[DFT-PBEsol] NaMgF3 [Pm-3m]: calculated minimum direct band gap = 6.446 eV
[PET-OMat-S (machine-learned potential)] CsYSn2O6 [#123]: Voigt–Reuss–Hill shear modulus = 81.22 GPa, VRH-averaged elastic modulus E = 203.6 GPa, C11 = 241.6 GPa, C12 = 92.61 GPa, C13 = 72.38 GPa, C33 = 278.6 GPa
[rev-vdW-DF2] Ge2SiC [#187] (remark: doubtful): density of states within about 0.2 eV of the Fermi energy = 0.185 states/eV per atom
[LDA (VWN)] Ti2MoVSi4 [#25], (010) plane strained biaxially by +3%: density of states within about 0.2 eV of the Fermi energy = 0.735 states/eV per atom
[rev-vdW-DF2] HfSi7C4Ge4 [#156]: E_f = 0.13 eV atom⁻¹
[HSEsol] CrAsSe4, ultrathin sheet, +1.5% in-plane biaxial strain (remark: doubtful: this k-mesh is coarse for a metal): E_vac − E_F = 6.10 eV
[DFT-PBEsol] La2PdCuSb4 [#115], (001) plane strained biaxially by +3%: density of states within about 0.2 eV of the Fermi energy = 0.406 states/eV per atom, energy relative to the unstrained structure = 13.88 meV atom⁻¹, average in-plane stress (tensile positive) = 3.147 GPa
[SevenNet-l3i5 (machine-learned potential)] Ba3ZrTi2O9 [#99]: E_f = -3.12 eV atom⁻¹
[PET-OMAD-S (machine-learned potential)] AlB2 [#191]: atomic volume = 8.5 Å³/atom
[MACE-MPA-0 (machine-learned potential)] Cd2SnGeO6 [#146] (remark: without LO-TO splitting): maximum zone-center phonon frequency (no LO-TO splitting) = 610 cm-1
[DFT-PBE] Hf9Mn4P [#194]: calculated k-mesh bandgap (can be wider than the actual bandgap, values under 0.1 eV given as 0) = 0.00 eV
[rev-vdW-DF2] ordered W0.5Mo0.5Te2 [#8]: atomic volume = 25.6 Å³/atom
[PET-MAD-S 1.6 (machine-learned potential)] HfZrTi2Si4 [#47] (remark: without LO-TO splitting): maximum zone-center phonon frequency (no LO-TO splitting) = 360 cm-1
[DFT-PBEsol] ordered Sn0.3125Ge0.4375Si0.25 [#156], strained +4.5% in shear between [1-100] and [11-20]: average nearest-neighbor distance = 2.492 Å, minimum first-shell distance around Si = 2.406 Å, largest Si–ligand distance in the first coordination shell = 2.612 Å
[rVV10] SnWS2Se2 [#156]: bulk modulus B = 42 GPa
[DFT (LDA)] ZrMoSiN [R3m]: density of states within about 0.2 eV of the Fermi energy = 0.717 states/eV per atom, avg. Fermi velocity v_F = 3.179 10⁵ m/s